Calculated properties

c-diindium trioxide by r²SCANh → optical dielectric constant 4.06, minimum optical phonon frequency at q = 0 100 cm⁻¹, maximum zone-center phonon frequency with LO-TO splitting 633 cm⁻¹; vs experimental value: electronic permittivity 3.95
AuScS2 (space group Pnma, orthorhombic) by r²SCANh → optical dielectric constant 7.86, minimum optical phonon frequency at q = 0 40 cm⁻¹, maximum zone-center phonon frequency with LO-TO splitting 403 cm⁻¹
AcZrNbO6 (space group P21/c, monoclinic) by PBE0 → optical dielectric constant 4.36, minimum optical phonon frequency at q = 0 57 cm⁻¹, maximum zone-center phonon frequency with LO-TO splitting 841 cm⁻¹
CeZr2GeO8 (space group I-42m, tetragonal) by r²SCAN → optical dielectric constant 5.39, minimum optical phonon frequency at q = 0 103 cm⁻¹, maximum zone-center phonon frequency with LO-TO splitting 771 cm⁻¹, average frequency of the IR-active modes 136 cm⁻¹
zinc-blende ZnS by HSE06 → optical dielectric constant 5.13, minimum optical phonon frequency at q = 0 271 cm⁻¹, maximum zone-center phonon frequency with LO-TO splitting 345 cm⁻¹; vs experimental value: electronic permittivity 5.2 (sphalerite)
BaHfN2 (space group P4/nmm, tetragonal) by HSEsol → optical dielectric constant 6.11, minimum optical phonon frequency at q = 0 72 cm⁻¹, maximum zone-center phonon frequency with LO-TO splitting 772 cm⁻¹
zinc tantalate (space group R3, rhombohedral) by r²SCANh → optical dielectric constant 4.65, minimum optical phonon frequency at q = 0 107 cm⁻¹, maximum zone-center phonon frequency with LO-TO splitting 970 cm⁻¹
Li2Cd3Te4 (space group P-43m, cubic) by r²SCAN → optical dielectric constant 6.47